monoclinic Al1 Cr3 Fe5 N1 Ni3 O15 (space group Cm) / DFT-r2SCAN / site magnetic moment (max.): 3.79 Bohr magnetons / energy change from FM to the most stable non-FM ordering: -228 meV per magnetic atom
monoclinic As2 Ni1 S4 (space group C2/m) / r2SCAN+rVV10 / calculated bandgap: 0.76 eV